## ZrP2O6F2, neutral P vacancy in a sheet, 33-atom cell
HSE06 results
calculated max. energy gap near E_F: 2.619 eV
calculated E_gap (HOMO-LUMO): 2.619 eV
net magnetic moment of the simulation cell (spin only): 1 μB
maximum spin magnetic moment on a single atom: 0.399 μB

## aluminum trichloride (AlCl3) (R-3), atomically thin sheet, 4-layer stack
optB88-vdW results
conduction band minimum below the vacuum level: 2.65 eV